Computed values

Crystal	Space group	Case	Theory	Remark	Electron effective mass m* [m0]
rhombohedral MgLa2ZrO6	R-3	+1.5% equibiaxial strain in (0001)	DFT (PBEsol)	doubtful	2.02
orthorhombic Mg2Zn3S2Se3	Imm2	(010) plane strained biaxially by +2%, remaining dimensions unchanged	r2SCAN meta-GGA	-	0.18